DFT results

Formula	Space group	Method	Highest longitudinal-optic (LO) polar mode frequency [cm-1]
BaLa2Se4	I-42d	r²SCAN and r²SCAN+rVV10	210
ZnGa2Se2S2	P1	r2SCAN	378
CuCrF5	C2/c	r²SCAN+U and HSE06	754
γ-Cu2V2O7	-	r²SCAN and HSE06	1000
Ba4Ag4Si2Te9	Pbam	r²SCAN and r²SCAN+rVV10	374
dehydrated dioptase (CuSiO3)	-	PBEsol+U	1071
SrGaAsO	P63mc	r2SCAN	644
NaBaIrH6	F-43m	r2SCAN	1734
MgBeSi2P4	I-4	r2SCAN	543
MgCrO4·5H2O	P-1	r²SCAN and r²SCAN+rVV10	3672
CdAl4As4S	R3m	r2SCAN	473
In3(PO4)2	I-43d	r2SCAN	1112
Zn2(SeO4)(TeO3)	P21	r2SCAN	890
Ag2PdP2O7	C2/c	r2SCAN	1183
Cs2KCuF6	Fm-3m	r²SCAN and HSE06	509
K2AlF5·H2O	Cmcm	r2SCAN	3638
CsGaS3	P21/c	r²SCAN and r²SCAN+rVV10	490
In4Sn3O12	P1	r2SCAN	715
Ba3Lu2O6	I4/mmm	r2SCAN	648
Sr2Bi2Te5	P-3m1	r²SCAN and r²SCAN+rVV10	174
Cu2HgSiSe2S2	Fmm2	r2SCAN	493
BaSrZn2O2Se2	P3m1	r2SCAN	600
ordered GeSe1.5S0.5	Cm	r²SCAN and r²SCAN+rVV10	415
alpha-Zn3V2O8	-	r2SCAN	929